Formula; Case; Functional; Remark; Mean anion displacement relative to the cations [Å]; Z* of an anion averaged over its travel [e]
polar Pca2₁ Hf0.5Zr0.5O2 containing Be on 3.12% of cation sites together with compensating O-site vacancies on 1.56% of O sites; (111) film at 0% biaxial strain, one quasi-random Zr16Hf15BeO63 cell, uniform polarization reversal with oxygen crossing the cation planes, through Pbcm; r2SCAN+rVV10; -; 0.779; -1.95
polar orthorhombic (Pca21) HfO2 with Sc on 6.25% of the cation sites and compensating vacancies on 1.56% of the O sites; (111) film at -3% biaxial strain, one quasi-random Hf30Sc2O63 cell, uniform polarization reversal with the polar and spacer layers swapping roles; r2SCAN+rVV10; -; 0.585; -1.96
polar Pca2₁ HfO2 containing Er on 6.25% of cation sites together with compensating O-site vacancies on 1.56% of O sites; (111) film at -2% biaxial strain, one quasi-random Hf30Er2O63 cell, uniform polarization reversal with the polar and spacer layers swapping roles; r2SCAN+rVV10; -; 0.568; -1.95
polar orthorhombic (Pca21) Hf0.5Zr0.5O2 with Y on 6.25% of the cation sites and H on 3.12% of the anion sites; stress-free, one quasi-random Hf15Zr15Y2O62H2 cell, uniform polarization reversal through the tetragonal structure; r2SCAN+rVV10; -; 0.554; -1.89
polar Pca2₁ HfO2 containing Na on 6.25% of cation sites together with compensating O-site vacancies on 4.69% of O sites; stress-free, one quasi-random Hf30Na2O61 cell, uniform polarization reversal with oxygen crossing the cation planes, through Pbcm; r2SCAN+rVV10; -; 0.755; -1.96
polar orthorhombic (Pca21) HfO2 with Be on 3.12% of the cation sites and compensating vacancies on 1.56% of the O sites; (111) film at -2% biaxial strain, one quasi-random Hf31BeO63 cell, uniform polarization reversal through the tetragonal structure; r2SCAN+rVV10; the tetragonal structure is distorted; 0.561; -1.97
wurtzite-type Zn0.67Mg0.33O substituted with sodium on 8.33% of the cation sites and compensating oxygen vacancies on 4.17% of the oxygen sites; stress-free, one quasi-random Zn28Mg16Na4O46 cell, uniform polarization reversal through the layered hexagonal structure; r2SCAN+rVV10; -; 1.129; -2.01
La,V-codoped polar orthorhombic ZrO2 (Pca2₁) with 3.12% La and 3.12% V on the cation sites; stress-free, one quasi-random Zr30LaVO64 cell, uniform polarization reversal with the polar and spacer layers swapping roles; r2SCAN+rVV10; -; 0.519; -1.95
w-ZnO:Be with Be at 8.33% of cation sites; (0001) film at +1% biaxial strain, one quasi-random Zn44Be4O48 cell, uniform polarization reversal through the layered hexagonal structure; r2SCAN+rVV10; -; 1.170; -2.02
polar Pca2₁ Hf0.5Zr0.5O2 containing Al on 6.25% of cation sites together with compensating O-site vacancies on 1.56% of O sites; (001) film at +1% biaxial strain, one quasi-random Hf15Zr15Al2O63 cell, uniform polarization reversal with oxygen crossing the cation planes, through Pbcm; r2SCAN+rVV10; -; 0.777; -2.04
polar orthorhombic (Pca21) ZrO2 with Ti on 12.5% of the cation sites; (111) film at +2% biaxial strain, one quasi-random Zr28Ti4O64 cell, uniform polarization reversal with the polar and spacer layers swapping roles; r2SCAN+rVV10; the polar phase is strongly distorted; 0.388; -1.92
polar orthorhombic (Pca21) ZrO2 with Ce on 12.5% of the cation sites; (111) film at +2% biaxial strain, one quasi-random Zr28Ce4O64 cell, uniform polarization reversal with oxygen crossing the cation planes, through Pbcm; r2SCAN+rVV10; -; 0.821; -2.03
polar Pca2₁ Hf0.75Zr0.25O2 containing Ca on 6.25% of cation sites together with compensating O-site vacancies on 3.12% of O sites; stress-free, one quasi-random Hf23Zr7Ca2O62 cell, uniform polarization reversal with oxygen crossing the cation planes, through Pbcm; r2SCAN+rVV10; -; 0.699; -2.00
polar orthorhombic (Pca21) Hf0.75Zr0.25O2 with Y on 12.5% of the cation sites and compensating vacancies on 3.12% of the O sites; stress-free, one quasi-random Hf21Zr7Y4O62 cell, uniform polarization reversal with oxygen crossing the cation planes, through Pbcm; r2SCAN+rVV10; -; 0.767; -2.01
Si,Sn-codoped polar orthorhombic HfO2 (Pca2₁) with 6.25% Si and 6.25% Sn on the cation sites; stress-free, one quasi-random Hf28Si2Sn2O64 cell, uniform polarization reversal through the tetragonal structure; r2SCAN+rVV10; "the polar phase is strongly distorted; the tetragonal structure is distorted"; 0.367; -1.91
polar orthorhombic (Pca21) HfO2 with Al on 3.12% of the cation sites and P on 3.12% of the cation sites; stress-free, one quasi-random Hf30AlPO64 cell, uniform polarization reversal through the tetragonal structure; r2SCAN+rVV10; "a more distorted form of the stress-free polar phase is lower; the tetragonal structure is distorted"; 0.479; -1.93
polar Pca2₁ HfO2 containing Ba on 6.25% of cation sites together with compensating O-site vacancies on 3.12% of O sites; (001) film at +2% biaxial strain, one quasi-random Hf30Ba2O62 cell, uniform polarization reversal with oxygen crossing the cation planes, through Pbcm; r2SCAN+rVV10; -; 0.690; -2.11
Ge,Sn-codoped polar orthorhombic ZrO2 (Pca2₁) with 3.12% Ge and 3.12% Sn on the cation sites; stress-free, one quasi-random Zr30GeSnO64 cell, uniform polarization reversal with the polar and spacer layers swapping roles; r2SCAN+rVV10; -; 0.515; -1.95
wurtzite GaN alloyed with Mg and Zr at 8.33% and 8.33% of the cation sites, respectively; (0001) film at +2% biaxial strain, one quasi-random Ga40Mg4Zr4N48 cell, uniform polarization reversal through the layered hexagonal structure; r2SCAN+rVV10; -; 1.153; -3.06
Al,V-codoped polar orthorhombic ZrO2 (Pca2₁) with 3.12% Al and 3.12% V on the cation sites; stress-free, one quasi-random Zr30AlVO64 cell, uniform polarization reversal with the polar and spacer layers swapping roles; r2SCAN+rVV10; -; 0.488; -1.96
orthorhombic Pca2₁ Hf0.5Zr0.5O2; (011) film at +1% biaxial strain, one quasi-random Hf16Zr16O64 cell, uniform polarization reversal through the tetragonal structure; r2SCAN+rVV10; -; 0.558; -1.94
wurtzite Al0.75Sc0.25N with As on 4.17% of the anion sites; stress-free, one quasi-random Al36Sc12N46As2 cell, uniform polarization reversal through the layered hexagonal structure; r2SCAN+rVV10; -; 1.084; -2.98
polar Pca2₁ ZrO2 containing Ga on 6.25% of cation sites together with compensating O-site vacancies on 1.56% of O sites; (001) film at -2% biaxial strain, one quasi-random Zr30Ga2O63 cell, uniform polarization reversal with the polar and spacer layers swapping roles; r2SCAN+rVV10; -; 0.504; -2.05
polar orthorhombic (Pca21) Hf0.25Zr0.75O2 with Si on 6.25% of the cation sites; stress-free, one quasi-random Zr23Hf7Si2O64 cell, uniform polarization reversal with oxygen crossing the cation planes, through Pbcm; r2SCAN+rVV10; a more distorted form of the stress-free polar phase is lower; 0.845; -2.03
Mg,Mo-codoped polar orthorhombic HfO2 (Pca2₁) with 6.25% Mg and 6.25% Mo on the cation sites; stress-free, one quasi-random Hf28Mg2Mo2O64 cell, uniform polarization reversal with the polar and spacer layers swapping roles; r2SCAN+rVV10; -; 0.555; -1.98
polar Pca2₁ HfO2 containing La on 6.25% of cation sites together with compensating O-site vacancies on 1.56% of O sites; (001) film at -1% biaxial strain, one quasi-random Hf30La2O63 cell, uniform polarization reversal with oxygen crossing the cation planes, through Pbcm; r2SCAN+rVV10; -; 0.688; -2.02
polar Pca2₁ ZrO2 containing Tb on 6.25% of cation sites together with compensating O-site vacancies on 1.56% of O sites; stress-free, one quasi-random Zr30Tb2O63 cell, uniform polarization reversal with the polar and spacer layers swapping roles; r2SCAN+rVV10; -; 0.526; -1.98
polar orthorhombic (Pca21) Hf0.5Zr0.5O2 with uncompensated vacancies on 1.56% of the O sites; (111) film at +2% biaxial strain, one quasi-random Hf16Zr16O63 cell, uniform polarization reversal with oxygen crossing the cation planes, through Pbcm; r2SCAN+rVV10; -; 0.746; -2.04
Al,Ta-codoped polar orthorhombic Hf0.5Zr0.5O2 (Pca2₁) with 6.25% Al and 6.25% Ta on the cation sites; (001) film at -2% biaxial strain, one quasi-random Hf14Zr14Al2Ta2O64 cell, uniform polarization reversal through the tetragonal structure; r2SCAN+rVV10; the tetragonal structure is distorted; 0.559; -2.04